Calculated properties

Q: What does DFT-HSE06 give for interstitial H near the interface of amorphous Al2O3 on ZnO(11-20) (depth of 4.2 Å in amorphous Al₂O₃ from interface 2, 1 O neighbor(s) in charge state +1, 1 Al neighbor(s) in charge state -1) (remark: one site in one model; shallow levels aren't counted; includes a wider rearrangement of the stack)?
A: The stable charge across the gap of ZnO is 1 e.